{"compound": "[Pt(NH3)2(OH)(H2O)]⁺ in aqueous solution", "system": "sq. planar, 2S + 1 = 1", "method": "ωB97M-V/SMD//B3LYP-D4 with no outer waters", "HOMO energy [eV]": -9.272, "LUMO energy (may be a diffuse state) [eV]": 0.742, "continuum solvation energy [kJ/mol]": -324.2, "dipole moment (about the center of mass) [D]": 9.13}
{"compound": "rutile TiO2 with 2 Nd for Ti and 1 O vacancy in 8 formula units", "system": "lowest arrangement found, stress-free, space group P1, the ideal rutile cell's axes a ≤ b", "method": "PBEsol on r²SCAN+rVV10 geometries", "remark": "not checked against measurements; the rutile cell is partly reconstructed", "mean Born effective charge of Ti along a [e]": 4.73, "mean Born effective charge of Ti along b [e]": 4.84, "mean Born effective charge of Ti along c [e]": 5.55, "mean Born effective charge of Nd along a [e]": 3.97, "mean Born effective charge of Nd along b [e]": 4.26, "mean Born effective charge of Nd along c [e]": 4.41}
{"compound": "m-HfO2", "system": "Si–N complex (Si_Hf–N_i), q = +1", "method": "r²SCAN", "remark": "such values missed their lab check, which had only other elements", "initial-state Hf 4f binding-energy shift from the perfect crystal (one atom 3.1 Å from the defect's centre) [eV]": 0.57, "initial-state Hf 4f binding-energy shift from the perfect crystal (one atom 3.3 Å from the defect's centre) [eV]": 0.26, "initial-state Hf 4f binding-energy shift from the perfect crystal (one atom 3.4 Å from the defect's centre) [eV]": 0.02, "initial-state Hf 4f binding-energy shift from the perfect crystal (one atom 3.5 Å from the defect's centre) [eV]": 0.14, "initial-state Hf 4f binding-energy shift from the perfect crystal (one atom 3.7 Å from the defect's centre) [eV]": 0.36, "initial-state Hf 4f binding-energy shift from the perfect crystal (one atom 3.8 Å from the defect's centre) [eV]": 0.23}
{"compound": "(100)-oriented LiF surface", "system": "ligand transfer F* + AlCl(CH3)2 → CH3* + AlFCl(CH3), which hands CH3 to a top Li atom (originally bonded to 5 F), surface unit cell of 1.18 nm²", "method": "ωB97M-V//r²SCAN+rVV10", "remark": "r2SCAN+rVV10 missed its lab check on barriers; a higher saddle may lie on the way; a lower path may exist", "activation barrier (from the adsorbed state) [eV]": 2.07, "transition-state energy (relative to the separated reactants) [eV]": 0.69, "reverse barrier (from the adsorbed products) [eV]": 0.65, "overall barrier (largest rise from any state to a later one, desorption included) [eV]": 3.00}
{"compound": "monoclinic HfO2(001)/amorphous SiO2 stack", "system": "Hf atom (bonded to 7 O at 2.04 to 2.25 Å; 6.2 Å into the monoclinic HfO2 from the interface) in a stack", "method": "r²SCAN ΔSCF on HSE06 geometries", "remark": "atoms' shifts narrowly missed their lab check; one small model of the interface; the frozen core made Hf's shifts 21% too large in test molecules", "core-level Hf 4f binding-energy shift (relative to the mean line inside the monoclinic HfO2) [eV]": 0.06}
{"compound": "Ag", "space_group": "Fm-3m", "system": "Pt replacing Ag at the peak of the γ-surface path for a 1/6[11-2] displacement on (111)", "method": "r²SCAN", "remark": "not checked against measurements", "segregation energy (on the site nearest the fault plane, negative if bound) [eV]": 0.040, "segregation energy (on the lowest site near the fault, negative if bound) [eV]": -0.001, "change in the fault energy per 1% of sites (estimated for a dilute random solution) [mJ/m²]": 1.6}
{"compound": "Pca2₁ ZrO2 with 6.25% Sc on cation sites, compensated by vacancies on 1.56% of O sites", "system": "epitaxial constraint: polar phase (111), biaxial strain -2%, orientation of lowest energy for this phase, 1 SQS, Zr30Sc2O63", "method": "HSE06 on r²SCAN+rVV10 geometries", "remark": "not checked against measurements", "energy relative to the polar Pca21 film [meV per formula unit]": -1.1}
{"compound": "isolated neutral Mn–Br diatomic system", "system": "lowest electronic state found, head-on collision, vs. center-of-mass energy", "method": "scalar-relativistic ωB97M-V", "remark": "not checked against measurements", "distance of closest approach (at 1 eV) [Å]": 1.769, "distance of closest approach (at 3 eV) [Å]": 1.683, "distance of closest approach (at 10 eV) [Å]": 1.511, "distance of closest approach (at 30 eV) [Å]": 1.293, "distance of closest approach (at 100 eV) [Å]": 1.026, "distance of closest approach (at 300 eV) [Å]": 0.796}
{"compound": "3C-SiC", "space_group": "F-43m", "system": "O–vacancy complex (OC–VC), ground-state structure at each charge state q", "method": "DD-r²SCAN", "remark": "not checked against measurements", "lowest principal value of the elastic dipole (positive if it expands the crystal) (charge +1, Fermi level at the valence band top) [eV]": -26.8, "middle principal value of the elastic dipole (positive if it expands the crystal) (charge +1, Fermi level at the valence band top) [eV]": -1.7, "highest principal value of the elastic dipole (positive if it expands the crystal) (charge +1, Fermi level at the valence band top) [eV]": 18.0}
{"compound": "the reaction AlH2(CH3)* → AlH(CH3)* + H* on Al/Sc-terminated Al3Sc(111)", "method": "harmonic transition-state theory on optB88-vdW//rev-vdW-DF2", "remark": "the same calculation in rev-vdW-DF2 missed its lab check on barriers", "log10 of the forward rate constant in s⁻¹ (200 °C)": 13.0, "log10 of the forward rate constant in s⁻¹ (300 °C)": 13.0, "log10 of the forward rate constant in s⁻¹ (400 °C)": 13.0, "log10 of the backward rate constant in s⁻¹ (300 °C, per site at unit coverages)": 10.0, "log10 of the reaction probability per collision from the gas (300 °C)": 0.0}
{"compound": "hydrogenated amorphous silicon nitride (SiN:H) with 20% H (modelled as Si44N62H26)", "system": "reaction Si-N + H2 → Si-H + H-N of one molecule with one Si-N bond, at one 1.78 Å bond picked for a low product, with the attacked Si bonded to 4 N, and the leaving N to 3 Si at angles of 124° and 124° to the bond", "method": "r²SCAN+rVV10", "remark": "the glass is a bond-switching model; other bonds change too", "zero-point correction to the transition-state energy (relative to the free gas and the empty glass) [eV]": 0.14}
{"compound": "gas-phase reaction GaMe3(NMe3) → GaMe3 + NMe3", "method": "PBE0-D3(BJ)", "remark": "this method missed its lab check", "bond dissociation enthalpy at 298 K [kJ/mol]": 81.0, "reaction entropy at 298 K and 1 bar [J/(mol K)]": 176}
{"compound": "the gas-phase reaction InEt2(hmds) + NH3 → InEt(NH2)(hmds) + C2H6", "system": "hmds: bis(trimethylsilyl)amido", "method": "CCSD(T)//PBE0-D3(BJ)", "remark": "not checked against measurements; the barrier from the reactants' complex may be much higher", "activation enthalpy at 298 K (one step, from separated reactants) [kJ/mol]": 85.6}
{"compound": "P6₃mc phase of ZnO with 1.39% of its zinc atoms replaced by indium (5.9×10²⁰ cm⁻³)", "system": "periodically doped with neutral impurities, r2SCAN cell parameters from before doping", "method": "r²SCAN", "remark": "the same calculation in HSE06 missed its lab check", "change from spin-orbit coupling in the optical effective mass (undoped host with as many electrons in rigid bands) [%]": 0.0}
{"compound": "substitutional Br on one Si site 4.6 Å below the Si-terminated NiSi2(111) surface", "method": "rev-vdW-DF2", "remark": "this method missed its lab check on pure metals", "substitution energy (Br taken from gaseous HBr minus ½ H2, Si returned to solid Si) [eV]": 3.10}
{"compound": "GaN", "system": "Al–vacancy complex (AlGa–VGa), q = 0, S = 3/2, approximate Cs symmetry", "method": "r²SCAN on HSE06 geometries", "net spin on all the Al atoms [electrons]": 0.00, "net spin on all the Ga atoms [electrons]": -0.06, "net spin on all the N atoms [electrons]": 3.06}